Simulation summary

r2SCAN+rVV10 run on Ruddlesden-Popper Sr5Ti4O13 with 2 Pb for Sr in 2 formula units, lowest arrangement found, stress-free, space group P-1 (remark: not checked against measurements) finished: effective co-ordination number of lead = 6.1, maximum Pb displacement from the ideal position = 0.15 angstrom, average bond length at the Ti sites = 1.950 angstrom, shortest Ti bond length = 1.849 angstrom, effective co-ordination number of titanium = 5.9, maximum Ti displacement from the ideal position = 0.05 angstrom
r2SCAN+rVV10 run on rutile TiO2 with 1 Pb for Ti and 2 F for O in 16 formula units, lowest arrangement found, stress-free, space group C2 (remark: not checked against measurements; the rutile cell can't hold a distortion that may lower it) finished: effective co-ordination number of lead = 6, maximum Pb displacement from the ideal position = 0.07 angstrom, maximum O displacement from the ideal position = 0.39 angstrom, maximum F displacement from the ideal position = 0.13 angstrom